DFT results

monoclinic hafnium(IV) oxide (space group #14), interstitial boron (B_i), total magnetic moment 0 μB for q = +1 and 1 μB for q = 0 | HISS (remark: one charge is never the lowest (negative U); such values missed their lab check) | vertical absorption energy for exciting an electron from the defect at charge 0 to the conduction band 2.47 eV